{"compound": "K2ScInO4", "space_group": "P2/m", "system": "in the unit cell of K2TlInO4", "method": "LDA", "calculated Eg [eV]": 2.4}